Simulation summary

## cubic LaAlO₃ (Pm3̄m, cubic), -1% (111) biaxial strain
DFT-r2SCAN results
remark: doubtful
hole eff. mass (directional harmonic avg.): 0.914 m_e

## ordered In₀.₂₅Al₀.₇₅As (P2/m, monoclinic), at 2.5 gigapascals
DFT-r2SCAN results
average volume per atom: 18.9 Å3/atom

## HfZrCN (P4/mmm, tetragonal), at 3 gigapascals
DFT-PBE results
average volume per atom: 12.2 Å3/atom

## hcp Pd (P63/mmc), +6.75% shear strain between [1-100] and [0001]
GFN1-xTB (tight binding) results
energy relative to the unstrained structure: 4.385 meV/atom
shearing stress: 1.304 GPa